Simulation summary

Formula & System & Functional & Remark & +2/0 CTL relative to the ZnO VBM [eV] \\
\hline
O vacancy near the a-Al$_2$O$_3$/ZnO(11-20) interface & 3.8 Å into the ZnO from interface 1, site bonded to 4 Zn & HISS & one site in one model; the same calculation in HSE06 missed its lab check & 2.31 \\